Calculated properties

* Si3Ge (P-4m2) with Tl on 6.25% of the Ge sites (7.5×10²⁰ cm⁻³), ordered alloy, periodic array of neutral dopants, at the undoped r2SCAN lattice: DFT (r2SCAN) (remark: not checked against measurements) average relative lattice constant change expected on relaxing the supercell 0.264 %, c-axis lattice strain upon cell relaxation 0.438 %, lattice strain ε⊥c for an unconstrained cell 0.178 %, Δa/a per unit doping concentration 3.51 Å3, computed bandgap shift caused solely by the dopants' lattice strain 0.005 eV
* 2H-MoTe2 (P63/mmc) containing 1.6×10²¹ cm⁻³ substitutional Sb_Te defects (6.25% of Te sites), bulk layered crystal, periodic array of neutral dopants, at the undoped r2SCAN+rVV10 lattice: r2SCAN+rVV10 (remark: not checked against measurements) average relative lattice constant change expected on relaxing the supercell -0.477 %, c-axis lattice strain upon cell relaxation -2.033 %, lattice strain ε⊥c for an unconstrained cell 0.301 %, Δa/a per unit doping concentration -2.94 Å3, computed bandgap shift caused solely by the dopants' lattice strain -0.114 eV
* Zn2SnO4 (P4122) with a 3.12% W fraction on the Zn sublattice (7.7×10²⁰ cm⁻³), periodic array of neutral dopants, site beside 6 O, at the undoped r2SCAN lattice, site symmetry 2: DFT (r2SCAN) (remark: not checked against measurements) average relative lattice constant change expected on relaxing the supercell 0.285 %, c-axis lattice strain upon cell relaxation 0.296 %, lattice strain ε⊥c for an unconstrained cell 0.280 %, Δa/a per unit doping concentration 3.70 Å3, computed bandgap shift caused solely by the dopants' lattice strain -0.036 eV
* Ga-site-doped GaP (F-43m) with 7.7×10²⁰ Ge atoms per cm³ (3.12% of that sublattice), periodic array of neutral dopants, at the undoped r2SCAN lattice: DFT (r2SCAN) (remark: not checked against measurements) average relative lattice constant change expected on relaxing the supercell 0.053 %, Δa/a per unit doping concentration 0.69 Å3, computed bandgap shift caused solely by the dopants' lattice strain 0.003 eV
* As-site-doped InAs (F-43m) with 5.6×10²⁰ Sn atoms per cm³ (3.12% of that sublattice), periodic array of neutral dopants, at the undoped r2SCAN+rVV10 lattice: DFT (r2SCAN) (remark: not checked against measurements) average relative lattice constant change expected on relaxing the supercell 0.243 %, Δa/a per unit doping concentration 4.37 Å3, computed bandgap shift caused solely by the dopants' lattice strain -0.040 eV
* GaN (P63mc) at a doping level of 1.2×10²¹ cm⁻³ (2.78% substitution of N by Sb), periodic array of neutral dopants, at the undoped r2SCAN lattice: DFT (r2SCAN) (remark: not checked against measurements) average relative lattice constant change expected on relaxing the supercell 1.000 %, c-axis lattice strain upon cell relaxation 1.037 %, lattice strain ε⊥c for an unconstrained cell 0.981 %, Δa/a per unit doping concentration 8.19 Å3, computed bandgap shift caused solely by the dopants' lattice strain -0.203 eV
* Si (Fd-3m) substitutionally doped with 1.5×10²¹ cm⁻³ O (3.12 at.%), periodic array of neutral dopants, at the undoped r2SCAN lattice, site symmetry mm2: DFT (r2SCAN) (remark: the host is distorted throughout the cell) average relative lattice constant change expected on relaxing the supercell -0.680 %, Δa/a per unit doping concentration -4.39 Å3
* 2H-MoSe2 (P63/mmc) substitutionally doped with tellurium to 6.7×10²⁰ cm⁻³ (2.08% of the selenium sites), bulk layered crystal, periodic array of neutral dopants, at the undoped r2SCAN+rVV10 lattice: r2SCAN+rVV10 (remark: not checked against measurements) average relative lattice constant change expected on relaxing the supercell 0.199 %, c-axis lattice strain upon cell relaxation 0.332 %, lattice strain ε⊥c for an unconstrained cell 0.132 %, Δa/a per unit doping concentration 2.96 Å3, computed bandgap shift caused solely by the dopants' lattice strain 0.014 eV